orthorhombic AuITe2 [Pmma], +1.5% biaxial strain in the (010) plane / DFT-r2SCAN / elastic strain energy: 2.494 meV per atom / mean in-plane normal stress in the tension-positive convention: 0.834 GPa
Sn2GeSiO8 [C2], +3% uniaxial strain along [100], other dimensions held / MACE-MPA-0 (machine-learned potential) / elastic strain energy: 1.553 meV per atom / uniaxial stress (+ tensile, − compressive): 0.932 GPa
cubic NdRh3C (neodymium rhodium carbide) [Pm-3m], +1.5% biaxial strain in the (001) plane, other dimensions held / DFT-r2SCAN / elastic strain energy: 8.468 meV per atom / mean in-plane normal stress in the tension-positive convention: 6.131 GPa
monoclinic MoS3Se3W2 [Cm], +0.75% biaxial strain in the (001) plane / PBE+D3(BJ) / elastic strain energy: 1.502 meV per atom / mean in-plane normal stress in the tension-positive convention: 1.864 GPa
orthorhombic BaPbTi2O6 (barium lead titanium oxide) [Pmm2], +3% biaxial strain in the (100) plane, other dimensions held / MACE-MPA-0 (machine-learned potential) / elastic strain energy: 11.22 meV per atom / mean in-plane normal stress in the tension-positive convention: 3.870 GPa
monoclinic S3Se2Sn4Te3 [Pm], -2.4% uniaxial strain along [010] / vdW-DF2 (remark: doubtful: it includes the strain energy of another functional's geometry) / elastic strain energy: 17.98 meV per atom
orthorhombic intermetallic Mn2FeCo [Immm], +2.4% biaxial strain in the (001) plane / PET-OMat-S (machine-learned potential) / elastic strain energy: 10.16 meV per atom / mean in-plane normal stress in the tension-positive convention: 5.449 GPa
cubic diamond (C), +1.2% biaxial strain in the (001) plane / DFT-PBE / elastic strain energy: 5.683 meV per atom / mean in-plane normal stress in the tension-positive convention: 12.70 GPa
monoclinic Sc5AlN6 (scandium aluminum nitride) [C2/m], -1% uniaxial strain along [100] / DFT-PBE / elastic strain energy: 1.436 meV per atom / uniaxial stress (+ tensile, − compressive): -3.985 GPa
rhombohedral InGaSe2 (indium gallium selenide) [R3m], +1% biaxial strain in the (0001) plane / PBE+D3(BJ) / elastic strain energy: 1.353 meV per atom / mean in-plane normal stress in the tension-positive convention: 0.845 GPa
monoclinic As2Ga6P3Sb [Cm], -1% biaxial strain in the (010) plane / MACE-MPA-0+D3(BJ) (machine-learned potential) / elastic strain energy: 1.992 meV per atom / mean in-plane normal stress in the tension-positive convention: -1.440 GPa
tetragonal intermetallic IrPt3 [P4/mmm], +2.4% shear strain between [100] and [001] / PET-OMat-S (machine-learned potential) / elastic strain energy: 2.777 meV per atom / shear stress component: 2.415 GPa